With r2SCAN+rVV10, we obtain for EtOH adsorbed on bare monoclinic HfO2(-111) (associative (non-dissociative) adsorption at 0.76 nm⁻²) a shortest bond from adsorbate O to surface Hf of 2.21 Å, a shortest hydrogen bond (O-H···O, from the adsorbate's H to the acceptor) of 1.46 Å and a largest change in O-H bond length on adsorption of 0.096 Å.